DFT results

Pb₃TeO₆ in R3̄, rhombohedral was studied in r2SCAN meta-GGA, where its average partial charge on lead by Bader partitioning equals 1.41 e, its average partial charge on tellurium by Bader partitioning equals 3.36 e and its average partial charge on oxygen by Bader partitioning equals -1.26 e.
Within r2SCAN meta-GGA, AgCuSe in C2/m is found to have an average partial charge on silver by Bader partitioning of 0.27 e, an average partial charge on copper by Bader partitioning of 0.29 e and an average partial charge on selenium by Bader partitioning of -0.56 e.
Within r2SCAN meta-GGA, Sr2Rh4AuSb3 in P-4m2 is found to have an average partial charge on strontium by Bader partitioning of 1.43 e, an average partial charge on rhodium by Bader partitioning of -0.64 e, an average partial charge on gold by Bader partitioning of -0.53 e and an average partial charge on antimony by Bader partitioning of 0.07 e.
Within r2SCAN meta-GGA, Ti4Nb3 in P21/m is found to have an average partial charge on titanium by Bader partitioning of 0.51 e and an average partial charge on niobium by Bader partitioning of -0.68 e.
Within r2SCAN meta-GGA, TiV₂Sn in P4₂/mmc, tetragonal is found to have an average partial charge on titanium by Bader partitioning of 0.83 e, an average partial charge on vanadium by Bader partitioning of 0.31 e and an average partial charge on tin by Bader partitioning of -1.44 e.
Within r2SCAN+rVV10, C₁₂H₅CrF₁₀O₂P in P1̄, triclinic is found to have an average partial charge on chromium by Bader partitioning of 1.08 e, an average partial charge on hydrogen by Bader partitioning of 0.11 e, an average partial charge on carbon by Bader partitioning of 0.50 e, an average partial charge on phosphorus by Bader partitioning of 1.41 e, an average partial charge on oxygen by Bader partitioning of -1.22 e and an average partial charge on fluorine by Bader partitioning of -0.66 e.
Within r2SCAN meta-GGA, Mo8P5 in Pm is found to have an average partial charge on molybdenum by Bader partitioning of 0.63 e and an average partial charge on phosphorus by Bader partitioning of -1.00 e.
Mg₃AgAu₆ in P2₁/m, monoclinic was studied in r2SCAN meta-GGA, where its average partial charge on magnesium by Bader partitioning equals 1.63 e, its average partial charge on silver by Bader partitioning equals 0.06 e and its average partial charge on gold by Bader partitioning equals -0.83 e.
Within r2SCAN meta-GGA, Sr₃Ga₄Ge₄ in C2/m, monoclinic is found to have an average partial charge on strontium by Bader partitioning of 1.36 e, an average partial charge on gallium by Bader partitioning of -0.20 e and an average partial charge on germanium by Bader partitioning of -0.83 e.
Sc₃Au₅ in P4/mmm, tetragonal was studied in r2SCAN meta-GGA, where its average partial charge on scandium by Bader partitioning equals 1.69 e and its average partial charge on gold by Bader partitioning equals -1.01 e.
Within r2SCAN meta-GGA, ThRhSi₃ in I4mm, tetragonal is found to have an average partial charge on thorium by Bader partitioning of 1.84 e, an average partial charge on rhodium by Bader partitioning of -1.56 e and an average partial charge on silicon by Bader partitioning of -0.09 e.
C₁₂H₈Br₂CoN₄ in P1̄, triclinic was studied in r2SCAN+rVV10, where its average partial charge on cobalt by Bader partitioning equals 1.18 e, its average partial charge on carbon by Bader partitioning equals 0.36 e, its average partial charge on nitrogen by Bader partitioning equals -1.30 e, its average partial charge on hydrogen by Bader partitioning equals 0.12 e and its average partial charge on bromine by Bader partitioning equals -0.61 e.